Cs$_4$Li$_4$SeS$_3$ (space group Cm, No. 8) / AM05 (remark: doubtful: it includes the strain energy of another functional's geometry) / CsLiSe–CsLiS mixing energy (Cmcm endmembers as reference) 0.821 meV atom⁻¹